Simulation summary

r²SCAN gives hexagonal SnV3S6 (space group P6322) a formation energy of -1.0 eV per atom.
r²SCAN gives Sb-121 Moessbauer spectrometry of monoclinic NaGeSbO5 (space group C2/c) an isomer shift against InSb (Sb) of 8.88 mm/s, a quadrupole coupling (Sb) of 3.30 mm/s, a field gradient Vzz (Sb) of -7.53 ×10²¹ V/m² and a field gradient's asymmetry (Sb) of 0.56.